Computed values

When the Au adatom on freestanding 1L-MoS2 (2H, biaxial strain ε = +4%) is calculated with r2SCAN+rVV10 (remark: not checked against measurements), the formation energy when neutral (from fcc Au) is 2.74 eV.
We ran rev-vdW-DF2 on Cu on W's site in free-standing monolayer 2H-WSe2 (remark: a lower bound, as the guest's own compounds aren't counted; not checked against measurements) and found that its formation energy when neutral (W-rich, with Cu from fcc Cu) is 4.51 eV and its formation energy when neutral (Se-rich, with Cu from fcc Cu) is 3.03 eV.
When an adatom of Mo on free-standing monolayer 2H-MoTe2 is calculated with HSE (remark: the same atoms are lower as another defect; not checked against measurements), the formation energy when neutral (from bcc Mo) is 4.61 eV, the formation energy when neutral (Mo-rich) is 4.61 eV and the formation energy when neutral (Te-rich) is 5.61 eV.
We ran rev-vdW-DF2 on Cr on S's site in free-standing monolayer 2H-WS2 (remark: not checked against measurements) and found that its formation energy when neutral (from bcc Cr and α-S) is 4.58 eV.